- gas-phase reaction P(OMe)3 → PH(OMe)2 + HCHO: ωB97M-V//PBE0-D3(BJ) (remark: not checked against measurements) enthalpy of reaction at 298 K 161.3 kJ mol⁻¹, G(products) − G(reactants) at 298 K and 1 bar 114 kJ mol⁻¹, G(products) − G(reactants) at 500 K and 1 bar 81 kJ mol⁻¹, G(products) − G(reactants) at 700 K and 1 bar 48 kJ mol⁻¹
- N_O near the a-HfO2/a-InGaZn4O7 interface, within non-crystalline InGaZn4O7, 6.7 Å from interface no. 1: HISS (remark: one site in one model; shallow levels aren't counted; includes a wider rearrangement of the stack) stable charge state q at EF = EV (amorphous InGaZn4O7) 3 e, equilibrium defect charge in the n-type limit, EF = EC of amorphous InGaZn4O7 -1 e
- Ni grown pseudomorphically on Rh(110): rev-vdW-DF2 (remark: the same calculation in r2SCAN+rVV10 missed its lab check on wetting; two layers have merged into one denser, buckled layer) ΔE per atom for adding monolayer 3 from unstrained bulk metal 0.03 eV
- subsurface interstitial H under the Ru/Si-terminated CsCl-type RuSi(110) surface, least tightly bound of 7 adsorbed H per cell (9.6 per nm²), incorporated at its most favorable site 2.15 to 4.3 Å into the slab, with the others kept on the surface: BEEF-vdW on rescaled rev-vdW-DF2 geometries (remark: the same calculation in rev-vdW-DF2 missed its lab check on pure metals) energy relative to adsorbed H 1.65 eV
- clean NiAl(110) surface after uptake of 13.0 H atoms/nm², removal of one surface atom as AlH3(g), lateral cell area of 0.92 nm²: rev-vdW-DF2//r²SCAN+rVV10 (remark: not checked against measurements; an upper bound) lowest removal energy found among the sites, with any ligands supplied by the surface 2.98 eV
- tetragonal ZrO2:Ce (P42/nmc, Ce at 6.25% of cations), film constrained in plane to the (001) net of the polar phase, biaxially strained by +1%, own lowest-energy orientation, alloy modeled by one Zr30Ce2O64 SQS: DFT (LDA) (remark: the same calculation in r2SCAN+rVV10 missed its lab check) mean static relative permittivity at constant strain 52.9, static ε^S33 in the film frame, with the fourfold axis in the film plane 64.5, lowest principal low-frequency permittivity at constant strain, electronic plus ionic 20.4, intermediate principal low-frequency dielectric constant at constant strain, ionic plus electronic 64.5, largest principal static dielectric constant at fixed strain 73.8
- AlN(10-10), with one NH2 on each top Al and one H on each top N, after adsorbing 4.3 HCl per nm², removal of one surface atom as AlCl3(g), 0.93 nm² cell: HSE06//r²SCAN+rVV10 (remark: not checked against measurements; an upper bound) lowest removal energy found among the sites, with any ligands supplied by the surface 3.48 eV
- Si(100)-(2×1), with one H on each dimer atom, reaction Si-H* + MoOCl4 → Si-MoOCl3* + HCl (ligand exchange on a hydrogen-ended surface), 1.18 nm² cell: RPBE//r²SCAN+rVV10 (remark: not checked against measurements) reaction energy ΔE, separated reactants → separated products 0.85 eV, reaction energy from separated reactants to separated products, best site found 0.64 eV, E(adsorbed products) − E(separated reactants), before desorption 1.28 eV, desorption energy of the gaseous product -0.43 eV
- Kr + Rb system (two neutral atoms in free space), state: lowest found, energy reference: free atoms: scalar-relativistic LDA (remark: not checked against measurements) pair interaction energy at an interatomic distance of 3.5 Å -0.028 eV, pair interaction energy at an interatomic distance of 3.75 Å -0.041 eV
- amorphous phase of InGaZnO4 (270 K/ps quench), Ga atom (bonded to 5 O; 3.22 Å from the defect) at interstitial H (charge -1; as a hydroxyl; nearest metals Ga at 2.4 Å, In at 2.6 Å, In at 2.6 Å, Zn at 3.0 Å and Ga at 3.2 Å): LAK on r²SCAN geometries (remark: such values missed their lab check; a learned potential made the glass; it may ionize in a larger cell; metals trap two of the electrons, and in HSE06 such forms are almost never as stable as charge +1; includes a lasting rearrangement of the glass) quadrupole interaction constant C_Q of the ⁷¹Ga nucleus -14.0 MHz
- monocation [NiF(H2O)5]⁺ in water solution, spin-1 octahedral complex: B3LYP-D4/C-PCM with no outer waters d(Ni–F) 1.946 Å, d_min(Ni–OH2) 2.104 Å, longest Ni–O(H2O) bond 2.112 Å
- Langmuir–Hinshelwood reaction between Mo(NH)Cl2* and H* giving Mo(NH)Cl* and HCl* on Mo/N-terminated beta-Mo2N(001): rev-vdW-DF2 (remark: this method puts whole depositions too far uphill) reaction energy at infinite separation of the adsorbed species 1.62 eV
- germanium dangling bond back-bonded to three germanium atoms near the interface of HfO2 with Ge(001), 0.7 Å into the Ge from interface 2, the lower (001) face of Ge against HfO2, total charge 0, reaction: Ge• + H2 → Ge-H + H: RPBE (remark: one path at one site in one model; the released atom ends up bonded, not free; an end point may not be fully relaxed; more than one step, with one saddle converged; the path dips below its end; not checked against measurements) energy of the transition state relative to the final state 0.49 eV
- dissociation of adsorbed CH3OH into adsorbed CH3O and H on Mo(321): optB88-vdW//rev-vdW-DF2 (remark: not checked against measurements) reaction energy at infinite separation of the adsorbed species -1.78 eV
- the reaction CCCC* → CCC* + C* on Al/Rh-terminated RhAl(110): rev-vdW-DF2 (remark: this method missed its lab check) reaction barrier measured from the adsorbed reactant 2.33 eV
- H_i close to the Si(001)–Si3N4 boundary, 0.2 Å into the Si from interface 2, bonded to 1 N at charge +1, bonded to 1 Si at charge -1, Fermi level at the VBM of Si, against H2 molecules: DFT (r2SCAN) (remark: one site in one model; its depth differs with its charge; not checked against measurements) formation energy (q = +1) -1.05 eV